Compound & System & Functional & Remark & Ground-state partial charge on Ta from Bader analysis [e] & Final-state partial charge on Ta from Bader analysis, including the charge of the core hole [e] \\
\hline
clean c-TaN(100) with a distorted structure & surface Ta atom (bonded to 5 N, and to N of the adsorbate; 0.6 Å below the adsorbate-free surface's top heavy atom) beside intact adsorbed NH3, surface concentration Γ = 0.65 nm⁻² & r2SCAN on r2SCAN+rVV10 geometries & the thin slab distorts; the surface is metastable, as it has a lower form & 1.87 & 1.37 \\
clean (110) surface of tantalum & surface Ta atom (bonded to 10 Ta, and to C of the adsorbate; level with the adsorbate-free surface's top heavy atom) beside the adsorbed product of the step GaMe3 → GaMe2* + Me*, surface concentration Γ = 0.81 nm⁻² & r2SCAN on r2SCAN+rVV10 geometries & the product may have lower forms & 0.13 & -0.56 \\